Calculated properties

Within harmonic transition-state theory on rev-vdW-DF2, the reaction HCOOH* → HCO* + OH* on Rh(111) (remark: this method missed its lab check on barriers) is found to have a log₁₀ of the forward rate constant k$_f$ (s⁻¹) at 200 °C of 6.9, a log₁₀ of the forward rate constant k$_f$ (s⁻¹) at 300 °C of 7.8, a log₁₀ of the forward rate constant k$_f$ (s⁻¹) at 400 °C of 8.4, a log10 of the reverse rate constant in s⁻¹ at 300 °C, per site at unit coverages of 7.5 and a log10 of the probability of reaction per surface impingement from the gas at 300 °C of -2.4.

Within B2GP-PLYP-D3(BJ)//ωB97X-D3(BJ), gaseous BHEt (name: ethylhydridoboron) (remark: not checked against measurements; a ground state's spin is unsure) is found to have an adiabatic electron affinity (AEA) of 0.03 eV and a first VDE of the corresponding monoanion of 0.28 eV.

CHCHCHCH(C)O* dissociation to CHCCHCH(C)O* + H* at the (111) surface of molybdenum was studied in rev-vdW-DF2, where its carbon-hydrogen distance in the activated complex (bond being broken) equals 1.70 Å, its imaginary frequency of the transition state (magnitude, rigid slab) equals 837 cm⁻¹, its net adsorbate charge at the transition state from Bader analysis equals -2.70 e and its zero-point energy contribution to the forward activation barrier equals -0.17 eV.

Within r2SCAN-D4/SMD//B3LYP-D4, the cleavage of the Si–O bond by aqueous OH⁻ in the Si(OH)$_2$F-OSi(OH)$_3$ cluster model of SiO$_2$ (6 additional explicit H₂O, etchant at 1 mol L⁻¹, associative reaction path) (remark: this method missed its lab check) is found to have a free energy of activation ΔG$_{act}$ (25 °C, max. rise from reactants or any prior minimum) of 44.8 kJ mol⁻¹ and a log10(k$_{Eyring}$/s⁻¹) per bond at 25 °C with 1 mol/L etchant of 4.9.

An O atom (bonded to 2 In, 1 Ga and 1 Zn; to 1 In, 1 Ga and 1 Zn without the defect; 3.76 Å from the defect) at interstitial H (charge +1; as a hydroxyl; nearest metals Ga at 2.5 Å, In at 2.7 Å, In at 2.7 Å, In at 2.8 Å and Zn at 3.1 Å) in underdense amorphous InGaZnO$_4$ of density 5.53 g/cm³ was studied in LAK on r2SCAN geometries (remark: such values missed their lab check; a learned potential made the glass), where its ¹⁷O quadrupolar coupling constant C_Q equals 4.17 MHz.

polar Pca2₁ ZrO$_2$ with cation-site fractions of 3.12% Lu and 3.12% Ta (no applied stress, Zr$_{30}$LuTaO$_{64}$ quasirandom supercell (one configuration), homogeneous reversal via polar-spacer layer interchange) was studied in r²SCAN (remark: not checked against measurements; another path to the same state is lower), where its polarisation switching barrier equals 72.7 meV per formula unit.

Within r²SCAN, interstitial Na in low-density vitreous SiO$_2$ (charge state q = 0, lowest-energy site per supercell, averaged over supercells) (remark: the glass is a bond-switching model; charge or spin leaves the guest in some cells) is found to have a Bader effective charge of Na, positive for electron loss of 0.72 e and a total spin magnetic moment of 1 μ_B.

a (111) superlattice of perovskite SrTiO3 and CaTiO3 (1 and 1 cation planes in turn, stress-free, space group Pmn21, pseudocubic axes a ≤ b ≤ c, single domain at 0 K and fixed strain) was studied in GGA-PBEsol (remark: the same calculation in r2SCAN+rVV10 missed its lab check; a very soft mode makes the permittivity uncertain normal to the layers; functionals disagree over twofold along one direction; the cell is polar, so this may be a frozen ferroelectric's response; omits the quantum motion that keeps real SrTiO3 non-polar), where its smallest principal static dielectric constant ε$_s$,min equals 122, its intermediate principal static relative permittivity equals 303 and its maximum static dielectric eigenvalue ε$_{max}$ equals 1590.

A surface O atom (bonded to H and Si, and to Sn of the adsorbate; donating an H bond to O; level with the adsorbate-free surface's top heavy atom) beside intact adsorbed SnCl4 on (101)-oriented α-cristobalite SiO$_2$ with a single-silanol surface concentration of 4.9 × 10¹⁴ cm⁻² (adsorbed at a surface density of 0.61 × 10¹⁴ per cm²) was studied in r2SCAN ΔSCF on r2SCAN+rVV10 geometries (remark: its lab check passed, but had no case like this), where its binding energy E$_b$ of the oxygen 1s level with respect to the vacuum level of the surface without adsorbates (calibrated to one measured line) equals 539.00 eV, its O 1s core-level shift with respect to the substrate line equals 1.02 eV, its ΔBE_initial(O 1s) vs. substrate peak equals 1.06 eV and its final-state (screening) contribution to the O 1s binding energy shift from the substrate line equals -0.04 eV.

Within r2SCAN+rVV10//rev-vdW-DF2, the reaction Ru(EtCp)(dmpd)* → Ru(CH3C(CH)CHC(CH2)CH3)(EtCp)* + H* on Ru(0001) precovered with 1.3 dmpd per nm² (1.59 nm² cell, dmpd: 2,4-dimethylpentadienyl) (remark: the same calculation in rev-vdW-DF2 missed its lab check on clean surfaces' barriers; it binds differently on the clean surface) is found to have a change in transition-state energy from the clean surface, with both energies relative to the gas of 0.68 eV.

Within harmonic transition-state theory on r2SCAN+rVV10//rev-vdW-DF2, scission of surface-bound CH$_3$N(CH)NH$_2$ into surface-bound CH$_3$NCH and NH$_2$ on Co(0001) (remark: the same calculation in rev-vdW-DF2 missed its lab check on barriers) is found to have a log₁₀ of the forward rate constant k$_f$ (s⁻¹) at 200 °C of 7.4, a log₁₀ of the forward rate constant k$_f$ (s⁻¹) at 300 °C of 8.4, a log₁₀ of the forward rate constant k$_f$ (s⁻¹) at 400 °C of 9.2 and a log10 of the reverse rate constant in s⁻¹ at 300 °C, per site at unit coverages of -7.5.

Within HISS, interstitial N in β-Ga2O3 (C2/m) (net spin 1 μB at charge +2 and 2 μB at charge +1, in a metastable form at charge +2) (remark: such barriers missed their lab check, and real ones can be far lower) is found to have a classical electron-capture energy barrier from the crossing of the configuration-coordinate curves, initial charge +2 of 0.58 eV and an activation barrier for capture of an electron at charge +2, Marcus model of 0.35 eV.